Simulation summary

We ran r2SCAN+rVV10 on BiAlO4 [Cmmm] and found that its modulus of rigidity (G) is 102 GPa and its Young modulus is 262 GPa.

We ran r2SCAN on a (001)-oriented surface of BiPd₂Rh₂Mg₃ [P4/nmm] (remark: on (001), S next to Bi, H to Mg and Rh) and found that its adsorption energy ΔE_ads of H₂S dissociated into neighboring fragments, calculated with r2SCAN is -0.28 eV.

When a (111)-oriented surface of AlSc₃O₆ [Ia-3] is calculated with r2SCAN, the adsorption energy of intact H₂ (r²SCAN) is -0.13 eV.

We ran r2SCAN on Sn₄Zr₉C₆ [R-3m] and found that its bulk modulus K is 147 GPa.

When In₂MgGeN₄ [I-42m] is calculated with the study of doping limits (r2SCAN, against HSE06's band edges), the n-type doping limit (E_CBM − EF) is -1.16 eV and the lowest Fermi level attainable by p-type doping, referenced to the VBM is 1.32 eV.

We ran r2SCAN on a (001)-oriented surface of Au₄W₂Ta₃ [I4/mmm] and found that its work function φ is 4.2 eV.

We ran r2SCAN on CsRb2 [Fd-3m] and found that its formation energy is 0.0 eV per atom.

When AgSb₄Te₄F₃₀ [I-4] is calculated with HSE06, the calculated bandgap energy is 2.0 eV.

When In₂₅Se₂₄ [Cm] is calculated with r2SCAN+rVV10, the crystal elongation from the Wulff construction is 1.03, the degree of flatness of the equilibrium particle shape is 3.96, the fraction of the Wulff shape covered by the predominant {hkl} family is 58 %, the mean surface energy of the equilibrium morphology is 0.28 J/m², the E_f of a 5 nm nanoparticle is -0.496 eV per atom and the equilibrium morphology sphericity is 0.69.

When AgBa₂AsSe [P6₃/mmc] is calculated with G0W0 with spin-orbit coupling, the calculated bandgap energy is 1.1 eV.

When MgTa2C [P-3m1] is calculated with r2SCAN, the formation energy is -0.4 eV per atom.

We ran r2SCAN+rVV10 on a (0001)-oriented surface of BS [R3m] and found that its surface energy per unit area is 0.1 J/m².